First-principles data

- ZrN in Fm-3m, Ir on N's site: PBEsol on r²SCAN geometries (remark: not checked against measurements) Ir impurity formation energy, referenced to bulk Ir and N$_2$ 6.59 eV
- TiTaN$_2$ in No. 141, V_Ta–H complex, H next to 1 N, one Ti atom moved from its own site to a site of Ta, including the vacancy's formation, H taken from H2 gas, removed Ta referred to the pure element: r²SCAN+rVV10 on rescaled r²SCAN geometries (remark: not checked against measurements; the real crystal is probably full of vacancies, unlike this ideal one) E$_{sol}$ (no ZPE) 0.38 eV, impurity solution energy after r2SCAN zero-point correction 0.55 eV
- Ta in No. 229, one boron atom captured by a single vacancy, B next to 9 Ta, including the vacancy's formation, B taken from α-rhombohedral B: DFT (r2SCAN) (remark: not checked against measurements) E$_{sol}$ (no ZPE) 1.83 eV
- HfN in No. 225, V_N–I complex, I next to 6 Hf and 12 N, including the vacancy's formation, I taken from I2 gas, removed N referred to the pure element: PBEsol on rescaled r²SCAN geometries (remark: not checked against measurements; the small cell strains the trapped impurity, raising its energy) E$_{sol}$ (no ZPE) 11.10 eV, impurity solution energy after r2SCAN zero-point correction 11.14 eV
- Ni$_2$Al$_3$ in No. 164, Pt-for-Al substitution (Pt$_\text{Al}$), the lowest of the inequivalent sites, rich limits set by the pure elements or spontaneous vacancies, ignoring other compounds: DFT (r2SCAN) (remark: not checked against measurements) solution energy of Pt under Ni-rich conditions, relative to bulk Pt -0.50 eV, solution energy of Pt under Al-rich conditions, relative to bulk Pt 0.57 eV
- ScAl in No. 221, Si-for-Sc substitution (Si$_\text{Sc}$), rich limits set by the pure elements or spontaneous vacancies, ignoring other compounds: DFT (r2SCAN) (remark: not checked against measurements; may not be converged with the cell's size) solution energy of Si under Sc-rich conditions, relative to bulk Si 1.62 eV, solution energy of Si under Al-rich conditions, relative to bulk Si 0.64 eV
- Sc$_2$O$_3$ in non-crystalline form, one H2 molecule, at one cell's lowest site, centred 2.07 Å from the nearest atom of the undisturbed glass, closest contact H to O 1.84 Å: rev-vdW-DF2 on r²SCAN+rVV10 geometries (remark: not checked against measurements; a learned potential made the glass; for the intact gas, which may also react with the glass) incorporation energy E$_{inc}$ (free-gas reference, negative means bound) 0.57 eV
- MoN in No. 62, interstitial Mg atom (Mg$_\text{i}$): optB86b-vdW on r²SCAN geometries (remark: not checked against measurements; the perfect host can distort, which makes this less sure) E$_{sol}$(Mg) vs. bulk Mg 7.00 eV
- TaN in No. 187, V_Ta–Cl complex, Cl next to 6 N and 7 Ta, including the vacancy's formation, Cl taken from Cl2 gas, removed Ta referred to the pure element: r²SCAN+rVV10 on rescaled r²SCAN geometries (remark: not checked against measurements) E$_{sol}$ (no ZPE) 7.00 eV, impurity solution energy after r2SCAN zero-point correction 7.04 eV
- VN in No. 187, In-for-vanadium substitution (In$_\text{V}$): RPBE on r²SCAN geometries (remark: not checked against measurements; a structure wasn't relaxed in its final electronic state) In impurity formation energy, referenced to bulk In and bulk V 6.62 eV
- As$_2$Se$_3$ in non-crystalline form, one CO molecule, at one cell's lowest site, centred 2.67 Å from the nearest atom of the undisturbed glass, closest contact C to Se 3.16 Å: r²SCAN+rVV10 (remark: not checked against measurements; a learned potential made the glass) incorporation energy E$_{inc}$ (free-gas reference, negative means bound) -0.10 eV, ZPE term in the dissolution energy 0.03 eV
- Ta$_2$N in No. 162, Fe-for-Ta substitution (Fe$_\text{Ta}$), rich limits set by the pure elements or spontaneous vacancies, ignoring other compounds: optB86b-vdW on r²SCAN geometries (remark: not checked against measurements) solution energy of Fe under Ta-rich conditions, relative to bulk Fe 2.02 eV, solution energy of Fe under N-rich conditions, relative to bulk Fe 0.47 eV
- Ni3Si in Pm-3m, Nb on Si's site, rich limits set by the pure elements or spontaneous vacancies, ignoring other compounds: RPBE on r²SCAN geometries (remark: not checked against measurements) solution energy of Nb under Ni-rich conditions, relative to bulk Nb -0.79 eV, solution energy of Nb under Si-rich conditions, relative to bulk Nb 0.92 eV
- ZrC in Fm-3m, interstitial Mn: RPBE on r²SCAN geometries (remark: not checked against measurements) E$_{sol}$(Mn) vs. bulk Mn 5.57 eV
- TiC in Fm-3m, interstitial Pd: RPBE on r²SCAN geometries (remark: not checked against measurements; it pushes an atom of C off its site) E$_{sol}$(Pd) vs. bulk Pd 6.17 eV
- NiSi$_2$ in No. 225, Pt-for-Ni substitution (Pt$_\text{Ni}$): DFT (r2SCAN) (remark: not checked against measurements) Pt impurity formation energy, referenced to bulk Pt and bulk Ni 0.06 eV
- ZrB$_2$ in No. 191, Si-for-B substitution (Si$_\text{B}$): RPBE on r²SCAN geometries (remark: not checked against measurements; may not be converged with the cell's size) Si impurity formation energy, referenced to bulk Si and bulk B 2.14 eV
- CoSi2 in Fm-3m, interstitial Cr: RPBE on r²SCAN geometries (remark: not checked against measurements) E$_{sol}$(Cr) vs. bulk Cr -0.45 eV
- MoC in No. 187, Zn-for-C substitution (Zn$_\text{C}$): PBEsol on r²SCAN geometries (remark: not checked against measurements) Zn impurity formation energy, referenced to bulk Zn and diamond 5.70 eV
- Ti$_2$N in No. 136, Bi-for-N substitution (Bi$_\text{N}$): DFT (r2SCAN) (remark: not checked against measurements) Bi impurity formation energy, referenced to bulk Bi and N$_2$ 11.05 eV
- RuSi in No. 221, Na-for-Si substitution (Na$_\text{Si}$): PBEsol on r²SCAN geometries (remark: not checked against measurements; may not be converged with the cell's size) Na impurity formation energy, referenced to bulk Na and bulk Si 1.79 eV
- HfO$_2$ in non-crystalline form, one triplet O2 molecule, at one cell's lowest site, centred 1.98 Å from the nearest atom of the undisturbed glass, closest contact O to O 2.16 Å: r²SCAN on r²SCAN+rVV10 geometries (remark: not checked against measurements; a learned potential made the glass; the search can miss sites where the gas takes an electron or reacts; the gas is partly an ion, which semilocal DFT favours; some of the gas's spin passes to the glass) incorporation energy E$_{inc}$ (free-gas reference, negative means bound) 1.56 eV
- NbB$_2$ in No. 191, V_Nb–Cl complex, Cl next to 10 B and 2 Nb, including the vacancy's formation, Cl taken from Cl2 gas, removed Nb referred to the pure element: r²SCAN+rVV10 on rescaled r²SCAN geometries (remark: not checked against measurements; the real crystal is probably full of vacancies, unlike this ideal one) E$_{sol}$ (no ZPE) 7.44 eV, impurity solution energy after r2SCAN zero-point correction 7.47 eV
- TiSi2 in Fddd, Os on Si's site, rich limits set by the pure elements or spontaneous vacancies, ignoring other compounds: DFT (r2SCAN) (remark: not checked against measurements) solution energy of Os under Ti-rich conditions, relative to bulk Os 0.71 eV, solution energy of Os under Si-rich conditions, relative to bulk Os 1.50 eV
- WC in No. 187, interstitial Cl atom (Cl$_\text{i}$), most stable site, Cl taken from HCl with release of H2: PBEsol on rescaled r²SCAN geometries (remark: not checked against measurements; the small cell strains the interstitial, raising its energy) E$_{sol}$ (no ZPE) 9.12 eV, impurity solution energy after r2SCAN zero-point correction 9.14 eV
- RhAl in Pm-3m, La on Al's site, rich limits set by the pure elements or spontaneous vacancies, ignoring other compounds: DFT (r2SCAN) (remark: not checked against measurements) solution energy of La under Rh-rich conditions, relative to bulk La 1.71 eV, solution energy of La under Al-rich conditions, relative to bulk La 3.49 eV
- Ta$_4$N$_5$ in No. 87, Ge-for-Ta substitution (Ge$_\text{Ta}$), rich limits set by the pure elements or spontaneous vacancies, ignoring other compounds: PBEsol on r²SCAN geometries (remark: not checked against measurements) solution energy of Ge under Ta-rich conditions, relative to bulk Ge 4.58 eV, solution energy of Ge under N-rich conditions, relative to bulk Ge 1.74 eV
- Ni2Si in Pnma, interstitial B, most stable site, B taken from α-rhombohedral B: RPBE on rescaled r²SCAN geometries (remark: not checked against measurements) E$_{sol}$ (no ZPE) 1.97 eV
- Al in No. 225, Mo substitutional (Mo$_\text{Al}$): DFT (r2SCAN) (remark: not checked against measurements) E$_{sol}$(Mo) vs. bulk Mo -0.89 eV
- Ru in No. 194, Sc substitutional (Sc$_\text{Ru}$): optB86b-vdW on r²SCAN geometries (remark: not checked against measurements) E$_{sol}$(Sc) vs. bulk Sc -0.38 eV
- borosilicate glass with four B to 15 Si (modelled as Si30B8O72), one triplet O2 molecule, at one cell's lowest site, centred 3.15 Å from the nearest atom of the undisturbed glass, closest contact O to O 3.07 Å: r²SCAN on r²SCAN+rVV10 geometries (remark: not checked against measurements; the glass is a bond-switching model; the search can miss sites where the gas takes an electron or reacts) incorporation energy E$_{inc}$ (free-gas reference, negative means bound) -0.11 eV
- MoSi$_2$ in No. 139, In-for-Mo substitution (In$_\text{Mo}$): RPBE on r²SCAN geometries (remark: not checked against measurements; may not be converged with the cell's size) In impurity formation energy, referenced to bulk In and bulk Mo 5.32 eV